First-principles data

compound	case	theory	remark	result
Y_Hf–V_O complex at the 180° (010) domain wall in orthorhombic Pca2_1 Hf₀.₅Zr₀.₅O₂	X_2^- mode changes sign across the DW, polar layers unshifted (locally Pbca), [001] layered cation ordering, q = +1, pair at (0, 0, 0) and (0.25, -0.25, -0.25) in the nonpolar reference cell, O_3c site, 1 pair/53 Å² of DW, DW motion by O shifts across the cation plane	PBEsol on r²SCAN+rVV10 geometries	not checked against measurements; the defect partly reverses its neighbours; the defect changes its form as the wall passes; a layer can be half reversed, so the wall's places are only nominal; the defect's form is only metastable; a lower path may be missing; a well on the path isn't counted; an upper bound; uncorrected for its images' field, which can attract the wall	barrier for the wall to step through the defect (easier direction) 1.143 eV; barrier for the wall to step through the defect (harder direction) 1.193 eV; highest overall climb for the wall to pass the defect (easier direction) 1.235 eV; highest overall climb for the wall to pass the defect (harder direction) 1.334 eV
co-substituted Sc_Al–O_N pair at the 180° (101̄0) DW in wurtzite-phase AlN	IDB* zigzag wall, q = +1, defect sites (0.333, 0.667, 0) and (0.667, 0.333, 0) in the paraelectric reference cell, 93 Å² of wall per defect, wall kept planar as it moves	r²SCAN on r²SCAN+rVV10 geometries	not checked against measurements; uncorrected for its images' field, which can attract the wall	barrier for the wall to step through the defect (easier direction) 2.495 eV; barrier for the wall to step through the defect (harder direction) 2.514 eV; highest overall climb for the wall to pass the defect (easier direction) 3.226 eV; highest overall climb for the wall to pass the defect (harder direction) 3.283 eV
Al in place of Zn at the 180° domain wall on (10-10) in wurtzite ZnO	the zigzag inversion boundary IDB*, charge +1, one defect per 201 Å² of wall, wall moving held flat	HSE06 on r²SCAN+rVV10 geometries	not checked against measurements; uncorrected for its images' field, which can attract the wall	barrier for the wall to step through the defect (easier direction) 2.648 eV; barrier for the wall to step through the defect (harder direction) 2.795 eV; highest overall climb for the wall to pass the defect (easier direction) 2.989 eV; highest overall climb for the wall to pass the defect (harder direction) 2.991 eV
Zr substituting for Nb at a (112̄0)-oriented 180° domain wall in R3c LiNbO₃	Y-wall geometry, charge state -1, defect at (0.5, 0.5, 0.5) in the paraelectric parent's rhombohedral setting, one defect per 82 Å² of wall area	PBEsol on r²SCAN+rVV10 geometries	not checked against measurements; uncorrected for its images' field, which can attract the wall	barrier for the wall to step through the defect (easier direction) 0.112 eV; barrier for the wall to step through the defect (harder direction) 0.113 eV; highest overall climb for the wall to pass the defect (easier direction) 0.261 eV; highest overall climb for the wall to pass the defect (harder direction) 0.262 eV
wurtzite GaN with Mg replacing Ga at the 180° domain wall on (101̄0)	zigzag inversion domain boundary (IDB*), charge state q = -1, one defect per 99 Å² of wall, planar wall motion	PBEsol on r²SCAN+rVV10 geometries	not checked against measurements; uncorrected for its images' field, which can attract the wall	barrier for the wall to step through the defect (easier direction) 3.247 eV; barrier for the wall to step through the defect (harder direction) 3.431 eV; highest overall climb for the wall to pass the defect (easier direction) 3.416 eV; highest overall climb for the wall to pass the defect (harder direction) 3.431 eV
wurtzite AlN with Ta replacing Al at the 180° domain wall on (101̄0)	zigzag inversion domain boundary (IDB*), charge state q = +2, one defect per 185 Å² of wall, planar wall motion	LDA on r²SCAN+rVV10 geometries	not checked against measurements; uncorrected for its images' field, which can attract the wall	barrier for the wall to step through the defect (easier direction) 4.929 eV; barrier for the wall to step through the defect (harder direction) 5.087 eV; highest overall climb for the wall to pass the defect (easier direction) 5.905 eV; highest overall climb for the wall to pass the defect (harder direction) 5.905 eV
tetragonal Fe-doped PbTiO₃ with the Fe_Ti–V_O pair sitting at its 180° (100) domain wall	a and b axes locked to SrTiO₃, migration of a wall held planar, one defect pair per 65 Å² of wall, overall charge +1, nonpolar parent-cell positions (0.5, 0.5, 0.5) and (0.5, 0, 0.5)	r²SCAN+rVV10	not checked against measurements; uncorrected for its images' field, which can attract the wall	barrier for the wall to step through the defect (easier direction) 0.222 eV; barrier for the wall to step through the defect (harder direction) 0.223 eV; highest overall climb for the wall to pass the defect (easier direction) 0.603 eV; highest overall climb for the wall to pass the defect (harder direction) 0.604 eV
wurtzite AlN with Ge replacing Al at the 180° domain wall on (101̄0)	zigzag inversion domain boundary (IDB*), charge state q = +1, one defect per 185 Å² of wall, planar wall motion	HSE06 on r²SCAN+rVV10 geometries	not checked against measurements; uncorrected for its images' field, which can attract the wall	barrier for the wall to step through the defect (easier direction) 5.967 eV; barrier for the wall to step through the defect (harder direction) 6.101 eV; highest overall climb for the wall to pass the defect (easier direction) 6.081 eV; highest overall climb for the wall to pass the defect (harder direction) 6.101 eV
Zr_Hf point defect in Pca21-HfO₂, located at the 90° domain wall (head-to-tail configuration, wall plane (011))	twin variants related by abc → acb, charge state 0, defect coordinates (0.5, 0.5, 0) referred to the paraelectric parent cell, one defect in 74 Å² of wall, wall moves by O displacements within the original cation tetrahedra	HSE06 on r²SCAN+rVV10 geometries	not checked against measurements	barrier for the wall to step through the defect (easier direction) 0.039 eV; barrier for the wall to step through the defect (harder direction) 0.073 eV; highest overall climb for the wall to pass the defect (easier direction) 0.099 eV; highest overall climb for the wall to pass the defect (harder direction) 0.099 eV; barrier for the same area of wall without the defect 0.060 eV
proton bound to O at the 180° domain wall on (11-20) in R3c LiNbO3	Y-wall geometry, charge state +1, defect at (0.875, 0.25, 0.625) in the paraelectric parent's rhombohedral setting, one defect per 82 Å² of wall area	r²SCAN on r²SCAN+rVV10 geometries	not checked against measurements; uncorrected for its images' field, which can attract the wall	barrier for the wall to step through the defect (easier direction) 0.028 eV; barrier for the wall to step through the defect (harder direction) 0.113 eV; highest overall climb for the wall to pass the defect (easier direction) 0.556 eV; highest overall climb for the wall to pass the defect (harder direction) 0.595 eV
proton bound to O at the 180° domain wall on (100) in tetragonal BaTiO3	SrTiO₃-clamped a and b axes, net charge +1 on the defect, crystal coordinates (0, 0.5, 0.5) in the non-polar parent cell, defect density on the wall 1 per 65 Å², wall moving as a whole flat front	LDA on r²SCAN+rVV10 geometries	not checked against measurements; uncorrected for its images' field, which can attract the wall; may not be converged with the cell's length	barrier for the wall to step through the defect (easier direction) 0.347 eV; barrier for the wall to step through the defect (harder direction) 0.363 eV; highest overall climb for the wall to pass the defect (easier direction) 0.366 eV; highest overall climb for the wall to pass the defect (harder direction) 0.371 eV
Sr substituting for Pb at the 180° domain wall on (100) in tetragonal PbTiO₃	SrTiO₃-clamped a and b axes, net charge 0 on the defect, crystal coordinates (0, 0, 0) in the non-polar parent cell, defect density on the wall 1 per 65 Å², wall moving as a whole flat front	HSE06 on r²SCAN+rVV10 geometries	not checked against measurements; may not be converged with the cell's length	barrier for the wall to step through the defect (easier direction) 0.330 eV; barrier for the wall to step through the defect (harder direction) 0.457 eV; highest overall climb for the wall to pass the defect (easier direction) 0.536 eV; highest overall climb for the wall to pass the defect (harder direction) 0.541 eV; barrier for the same area of wall without the defect 0.402 eV
wurtzite AlN with Li replacing Al at the 180° domain wall on (112̄0)	armchair inversion domain wall, charge state q = -2, areal defect density 1/(107 Å²), flat-wall motion	r²SCAN on r²SCAN+rVV10 geometries	not checked against measurements; uncorrected for its images' field, which can attract the wall	barrier for the wall to step through the defect (easier direction) 1.694 eV; barrier for the wall to step through the defect (harder direction) 1.694 eV; highest overall climb for the wall to pass the defect (easier direction) 2.160 eV; highest overall climb for the wall to pass the defect (harder direction) 2.160 eV
co-substituted Si_Al–C_N pair at the 180° (101̄0) DW in wurtzite-phase AlN	IDB* zigzag wall, q = 0, defect sites (0.333, 0.667, 0) and (0.333, 0.667, -0.5) in the paraelectric reference cell, 93 Å² of wall per defect, wall kept planar as it moves	PBEsol on r²SCAN+rVV10 geometries	not checked against measurements	barrier for the wall to step through the defect (easier direction) 2.190 eV; barrier for the wall to step through the defect (harder direction) 3.169 eV; highest overall climb for the wall to pass the defect (easier direction) 3.049 eV; highest overall climb for the wall to pass the defect (harder direction) 3.687 eV; barrier for the same area of wall without the defect 2.868 eV
wurtzite AlN with Mg replacing Al at the 180° domain wall on (101̄0)	IDB*-type zigzag wall, +4% biaxial c-plane strain, defect charge -1, wall area per defect 94 Å², migration under a flat-wall constraint	LDA on r²SCAN+rVV10 geometries	not checked against measurements; uncorrected for its images' field, which can attract the wall	barrier for the wall to step through the defect (easier direction) 1.664 eV; barrier for the wall to step through the defect (harder direction) 1.871 eV; highest overall climb for the wall to pass the defect (easier direction) 1.969 eV; highest overall climb for the wall to pass the defect (harder direction) 1.982 eV
Ta substituting for Li at a (112̄0)-oriented 180° domain wall in R3c LiNbO₃	Y-wall geometry, charge state +4, defect at (0.25, 0.25, 0.25) in the paraelectric parent's rhombohedral setting, one defect per 82 Å² of wall area	r²SCAN on r²SCAN+rVV10 geometries	not checked against measurements; a well on the path isn't counted; uncorrected for its images' field, which can attract the wall	barrier for the wall to step through the defect (easier direction) 1.384 eV; barrier for the wall to step through the defect (harder direction) 1.392 eV; highest overall climb for the wall to pass the defect (easier direction) 1.440 eV; highest overall climb for the wall to pass the defect (harder direction) 1.513 eV
lanthanum substituted on the hafnium site at the 180° domain wall on (010) in ferroelectric Pca2_1 HfO₂	with the tetragonal pattern reversed and the polar layers in register, which is locally Pbca, charge -1, defect at (0, 0, 0) of the non-polar parent's cell, one defect per 53 Å² of wall, wall moving with oxygen staying in its cation tetrahedron	LDA on r²SCAN+rVV10 geometries	not checked against measurements; uncorrected for its images' field, which can attract the wall	barrier for the wall to step through the defect (easier direction) 1.742 eV; barrier for the wall to step through the defect (harder direction) 1.838 eV; highest overall climb for the wall to pass the defect (easier direction) 2.183 eV; highest overall climb for the wall to pass the defect (harder direction) 2.250 eV
a vacancy of N at the 180° domain wall on (10-10) in wurtzite AlN	the zigzag inversion boundary IDB*, charge +3, one defect per 93 Å² of wall, wall moving held flat	PBEsol on r²SCAN+rVV10 geometries	not checked against measurements; uncorrected for its images' field, which can attract the wall	barrier for the wall to step through the defect (easier direction) 1.905 eV; barrier for the wall to step through the defect (harder direction) 2.872 eV; highest overall climb for the wall to pass the defect (easier direction) 3.407 eV; highest overall climb for the wall to pass the defect (harder direction) 3.571 eV
Ti in place of Zn at the 180° domain wall on (21-30) in wurtzite ZnO	an IDB* with a kink every 2½ cells, whose step moves those kinks, charge +2, one defect per 89 Å² of wall	r²SCAN on r²SCAN+rVV10 geometries	not checked against measurements; uncorrected for its images' field, which can attract the wall	barrier for the wall to step through the defect (easier direction) 0.202 eV; barrier for the wall to step through the defect (harder direction) 0.208 eV; highest overall climb for the wall to pass the defect (easier direction) 0.630 eV; highest overall climb for the wall to pass the defect (harder direction) 0.631 eV
nitrogen substituted on the oxygen site at the 180° domain wall on (100) in ferroelectric Pca2_1 HfO₂	with the tetragonal pattern reversed and the polar layers in register, charge -1, defect at (0.25, 0.25, 0.25) of the non-polar parent's cell, 4-fold O site, one defect per 51 Å² of wall, wall moving with oxygen crossing the cation plane	r²SCAN+rVV10	not checked against measurements; uncorrected for its images' field, which can attract the wall	barrier for the wall to step through the defect (easier direction) 0.055 eV; barrier for the wall to step through the defect (harder direction) 0.188 eV; highest overall climb for the wall to pass the defect (easier direction) 0.254 eV; highest overall climb for the wall to pass the defect (harder direction) 0.255 eV
wurtzite AlN with As replacing N at the 180° domain wall on (213̄0)	stepped IDB* (a kink each 2½ cells), propagating through movement of those kinks, net defect charge 0, one defect in each 82 Å² of wall	HSE06 on r²SCAN+rVV10 geometries	not checked against measurements	barrier for the wall to step through the defect (easier direction) 0.791 eV; barrier for the wall to step through the defect (harder direction) 0.813 eV; highest overall climb for the wall to pass the defect (easier direction) 1.241 eV; highest overall climb for the wall to pass the defect (harder direction) 1.289 eV; barrier for the same area of wall without the defect 1.011 eV
Hf in place of Al at the 180° domain wall on (10-10) in wurtzite AlN	the zigzag inversion boundary IDB*, at +2% biaxial strain across the polar axis, charge +1, one defect per 93 Å² of wall, wall moving held flat	PBEsol on r²SCAN+rVV10 geometries	not checked against measurements; uncorrected for its images' field, which can attract the wall	barrier for the wall to step through the defect (easier direction) 2.044 eV; barrier for the wall to step through the defect (harder direction) 2.079 eV; highest overall climb for the wall to pass the defect (easier direction) 2.362 eV; highest overall climb for the wall to pass the defect (harder direction) 2.403 eV
co-substituted Mg_Al–O_N pair at the 180° (213̄0) DW in wurtzite-phase AlN	IDB* wall with one kink per 2.5 unit cells, moving by kink propagation, q = 0, defect sites (0.333, 0.667, 0) and (0.333, 0.667, -0.5) in the non-polar parent cell, wall area per defect 82 Å²	HSE06 on r²SCAN+rVV10 geometries	not checked against measurements	barrier for the wall to step through the defect (easier direction) 0.521 eV; barrier for the wall to step through the defect (harder direction) 0.808 eV; highest overall climb for the wall to pass the defect (easier direction) 1.216 eV; highest overall climb for the wall to pass the defect (harder direction) 1.612 eV; barrier for the same area of wall without the defect 1.011 eV
a vacancy of O at the 180° domain wall on (110) in polar orthorhombic (Pca21) HfO2	with the tetragonal pattern reversed and the polar layers in register, charge 0, defect at (0.25, 0.75, 0.25) of the non-polar parent's cell, 3-fold O site, one defect per 73 Å² of wall, wall moving with oxygen crossing the cation plane	r²SCAN+rVV10	not checked against measurements; depends on the cell's width	barrier for the wall to step through the defect (easier direction) 0.245 eV; barrier for the wall to step through the defect (harder direction) 0.504 eV; highest overall climb for the wall to pass the defect (easier direction) 0.574 eV; highest overall climb for the wall to pass the defect (harder direction) 0.581 eV; barrier for the same area of wall without the defect 0.264 eV